PBEsol run on trigonal ordered Cd0.5Zn0.5Te (space group P3m1) finished: volume = 31.1 Å³/atom
PBEsol run on cubic Ca3ZnO4 (space group Pm-3m) finished: volume = 12.7 Å³/atom
PBE+U run on hexagonal Ba3Mo2MnO9 (space group P6_3/mmc) finished: volume = 14.4 Å³/atom
r2SCAN run on orthorhombic In2GaPAs2 (space group Imm2), biaxially strained by +1.5% in the (100) plane finished: volume = 26.1 Å³/atom